Na2CaZnF6 (space group P4/mmm) | HSE06@PBE | calculated smallest direct gap 6.885 eV
AsIn2N (space group R3m) | DFT (PBE) | volume 22.3 Å³ per atom
cubic AlLaO3, (111) in-plane biaxial strain of +2.4% | DFT (PBEsol) | mean electron effective mass 0.54 electron masses
ordered In0.75Ga0.25Se (space group P3m1), (0001) in-plane biaxial strain of -1% | HSE06@PBE | calculated band gap 1.16 eV
CsRb3Au4 (space group Im-3m) | DFT-LDA | volume 30.8 Å³ per atom
PbAl2HfO6 (space group R32) | DFT (PBEsol) | hole mass (harmonic mean over directions) 1.267 m_e
CuLaS2 (space group P21/c), uniaxially strained by -1% along [010] | DFT (PBEsol) | hole mass (harmonic mean over directions) 0.454 m_e | energy relative to the unstrained cell 0.749 meV/atom | uniaxial stress, positive in tension -1.158 GPa
Ta3W2C5 (space group C2/m), -3% biaxial strain in the (001) plane | DFT (PBEsol) | lattice constant a 10.03 Å | lattice constant b 3.015 Å | lattice constant c 7.772 Å | density 15.72 g/cm³ | mean distance to the nearest neighbour 2.147 Å | shortest distance from Ta to its first shell of neighbours 2.142 Å
CdCl2-type NiCl2 (space group R-3m) | DFT-LDA | largest spin moment on one atom 1.416 μB [experiment: ordered moment = 2.11 μB (CdCl2 type, for Ni)]
Br6Cs2Sn (space group Fm-3m) | PW91 | volume 39.3 Å³ per atom
TiF (space group P42/mmc), at 10 GPa | DFT-LDA | density of states within about 0.2 eV of the Fermi level 0.996 states/eV per atom | mean Fermi velocity 2.657 10⁵ m/s
YAlO3 (space group R-3c), +1% biaxial strain in the (0001) plane, other dimensions held | DFT (PBEsol) (remark: without LO-TO splitting) | highest zone-center phonon frequency 739 cm⁻¹
Hf2IrO8Ta (space group Cmm2) | DFT (PBEsol) (remark: doubtful: it includes the strain energy of another functional's geometry) | formation energy -2.65 eV per atom
GaAlSb2 (space group P3m1), +2% biaxial strain in the (11-20) plane, other dimensions held | DFT (PBEsol) | mean distance to the nearest neighbour 2.684 Å | shortest distance from Ga to its first shell of neighbours 2.682 Å | longest distance from Ga to its first shell of neighbours 2.701 Å
CdSe2Te2Zn3 (space group Pm), (001) in-plane biaxial strain of -1.2% | DFT (PBEsol) | mean electron effective mass 0.07 electron masses
CFe4Si3 (space group R3) | MACE-MPA-0 (machine-learned potential) | formation energy -0.15 eV per atom